Computed values

AlBN2 (Pmc21, orthorhombic), +1% uniaxial strain along [100] | DFT (LDA) (remark: doubtful) | orientationally averaged effective hole mass (harmonic average) 0.984 m0
ordered GaTe0.5S0.5 (Ima2, orthorhombic), -0.75% biaxial strain in the (001) plane | DFT-PBE | longest S bond length in the first coordination shell 2.334 Å | relative change in the (001) interplanar spacing 1.282 %
Cd4SSeTe2 (Pm, monoclinic) | HSE06@PBE | theoretical band gap 0.77 eV
AlGaAs2 (Cm) | PBEsol+D3(BJ) (remark: doubtful: it includes the strain energy of another functional's geometry) | total energy with respect to the Cm configuration with 44% unlike-atom pairs 0.155 meV/atom
Ba3ZrTi2O9 (Amm2, orthorhombic), -1% biaxial strain in the (001) plane | DFT-PBEsol (remark: doubtful: the result may have an error that comes from the set-up or the analysis) | orientationally averaged effective hole mass (harmonic average) 1.296 m0
yttrium tantalate (YTaO4) (P-4m2, tetragonal), at 4 GPa | PBE0@PBE | theoretical band gap 5.04 eV; vs expt.: YTaO4 (phase not stated) at ambient pressure: optical gap 5.0 eV (luminescence excitation spectrum)
ZrReS4 (P-6m2, hexagonal) | PBE+D3(BJ) | mass per unit volume 5.800 g/cc | avg. NN distance rNN 2.476 Å | cell length a 3.378 Å | c-axis lattice parameter 11.75 Å | mean Re-site bond distance (CN = 6) 2.416 Å
γ''-iron mononitride | DFT (LDA) (remark: without LO-TO splitting) | highest phonon wavenumber at q = 0 (without LO–TO splitting) 666 cm^-1
ReTcO6 (P4/mmm) | DFT (LDA) | DOS within ~0.2 eV of EF 0.250 states/eV per atom
ScGeSbTe4 (I-4m2, tetragonal) | PET-MAD-S 1.6 (machine-learned potential) (remark: without LO-TO splitting) | highest phonon wavenumber at q = 0 (without LO–TO splitting) 191 cm^-1
Lu2V3Ge4 (P21/c, monoclinic) | DFT-PBE | volume 16.8 Å3/atom
Hf2V2WMo (C2/m, monoclinic) | DFT-PBE | bulk elastic modulus 180 GPa
GST124 (GeSb2Te4), nanosheet | DFT-PBEsol | frequency of the lowest Γ-point optical mode (negative values denote imaginary frequencies) 35.89 cm^-1
Sc2AlGaN4 (P4/mmm, tetragonal) | PET-MAD-S 1.6 (machine-learned potential) | formation enthalpy -1.41 eV per atom
Cu3Au-type PtCu3 | LDA+SOC | volume 11.9 Å3/atom
PbVCSn (P3m1, trigonal), on the lattice of PbSiCSn | DFT-PBE | total magnetic moment per atom 0.34 μ_B/atom